Q: What does the learned potential PET-MAD, at its own relaxed structure and not DFT's give for Cs2Cu4Se3 [C2/m, no. 12]?
A: The equilibrium volume predicted by a machine-learned interatomic potential is 24.28 Å³/atom, the energy of formation from structural optimisation using only a machine-learning force field is -0.577 eV atom⁻¹ and the ΔE_hull from MLFF-only structural relaxation is 74 meV/atom.

Task: estimate the a learned potential, which relaxed it where DFT didn't result for LaNi3Pt2 [P6/mmm].
Answer: equilibrium volume predicted by a machine-learned interatomic potential 15.97 Å³/atom, energy of formation from structural optimisation using only a machine-learning force field -0.501 eV atom⁻¹ and ΔE_hull from MLFF-only structural relaxation 84 meV/atom

Task: estimate the the learned potential PET-MAD, at its own relaxed structure and not DFT's result for ScZrSnF9 [P3m1, no. 156].
Answer: equilibrium volume predicted by a machine-learned interatomic potential 19.65 Å³/atom, energy of formation from structural optimisation using only a machine-learning force field -3.657 eV atom⁻¹ and ΔE_hull from MLFF-only structural relaxation 66 meV/atom

Task: estimate the a learned potential, which relaxed it where DFT didn't result for NiPtO6H6 [P1].
Answer: equilibrium volume predicted by a machine-learned interatomic potential 7.27 Å³/atom, energy of formation from structural optimisation using only a machine-learning force field -1.045 eV atom⁻¹ and ΔE_hull from MLFF-only structural relaxation -13 meV/atom

Task: estimate the the learned potential PET-OMATPES, at its own relaxed structure and not DFT's result for ferrous orthosilicate (Fe2SiO4) [R3m, no. 160].
Answer: equilibrium volume predicted by a machine-learned interatomic potential 9.77 Å³/atom, energy of formation from structural optimisation using only a machine-learning force field -2.026 eV atom⁻¹ and ΔE_hull from MLFF-only structural relaxation 15 meV/atom

Q: What does the learned potential PET-OMATPES, at its own relaxed structure and not DFT's give for NaTl3V2O6F2 [P-3m1]?
A: The equilibrium volume predicted by a machine-learned interatomic potential is 16.90 Å³/atom, the energy of formation from structural optimisation using only a machine-learning force field is -2.133 eV atom⁻¹ and the ΔE_hull from MLFF-only structural relaxation is 28 meV/atom.

Task: estimate the the learned potential PET-MAD, at its own relaxed structure and not DFT's result for RhHgPb [Cmce].
Answer: equilibrium volume predicted by a machine-learned interatomic potential 21.90 Å³/atom, energy of formation from structural optimisation using only a machine-learning force field 0.040 eV atom⁻¹ and ΔE_hull from MLFF-only structural relaxation 151 meV/atom

Task: estimate the a learned potential, which relaxed it where DFT didn't result for Hf3Si2N6 [R3m, no. 160].
Answer: equilibrium volume predicted by a machine-learned interatomic potential 11.31 Å³/atom, energy of formation from structural optimisation using only a machine-learning force field -1.448 eV atom⁻¹ and ΔE_hull from MLFF-only structural relaxation 161 meV/atom